We ran DFT-LDA on parallel CdI2-type ZnCl2-on-HfS2 bilayer, AbC BcA stacked (sites labeled bottom to top, uppercase for anions and lowercase for cations, strained to the same lattice parameter) (remark: not checked against measurements) and found that its energy difference ΔE from the AbC AbC configuration is 12.64 meV per unit cell, its vertical distance between the nearest atomic planes of adjacent layers is 2.994 Å, its change in electrostatic potential from the bottom vacuum to the top vacuum is 60.5 mV, its interlayer shear phonon frequency with the layers treated as rigid is 13.1 cm-1 and its rigid-layer breathing mode frequency is 34.1 cm-1.

We ran HSE06 (partly with r2SCAN force constants) + T-matrix and Boltzmann transport on interstitial phosphorus in zinc-blende aluminium arsenide (F-43m) (defect charge -1, concentration 1e20 cm⁻³, carrier-phonon scattering not included) (remark: the same calculation in r2SCAN missed its lab check on dopants that give free carriers; the defect's scattering is probably a little low; from a small supercell, whose images affect the defect strongly) and found that its κ_L at 200 K is 38.2 W m-1 K-1, its κ_L at 400 K is 24.1 W m-1 K-1 and its κ_L at 600 K is 18.2 W m-1 K-1.